Formula & Symmetry & System & Method & Remark & E_ads(OH) − E_ads(OOH) (RPBE) [eV] \\
\hline
Ca2Pd2Sb & Fdd2 & slab: large & RPBE & −3.05 eV and −3.25 eV on other faces & -3.516 \\